Simulation summary

* gaseous WCl5(NH2): PBE0-D3(BJ) shortest W-Cl distance (centre to ligand) 2.280 Å, longest W-Cl distance (centre to ligand) 2.311 Å, W-N distance (centre to ligand) 1.937 Å, intrinsic atomic orbital charge on the central W 1.42 e, Bader charge on the central W 2.65 e
* gaseous W(tBu)Cl5⁺, doublet, rearranged, cation of: (tert-butyl)pentachlorotungsten: ωB97X-D3(BJ) shortest W-Cl distance 2.209 Å
* gaseous WCl3(OH), name: trichloro(hydroxo)tungsten: ωB97X-D3(BJ) shortest W-Cl distance (center to ligand) 2.259 Å, longest W-Cl distance (center to ligand) 2.266 Å, W-O distance 1.872 Å, smallest Cl-W-Cl angle 104 degrees, largest Cl-W-Cl angle 115 degrees, smallest Cl-W-O angle 104 degrees
* gaseous WCl6⁺, doublet, cation of: tungsten hexachloride: ωB97X-D3(BJ) shortest W-Cl distance (center to ligand) 2.190 Å, longest W-Cl distance (center to ligand) 2.423 Å, smallest Cl-W-Cl angle 63 degrees, largest Cl-W-Cl angle 171 degrees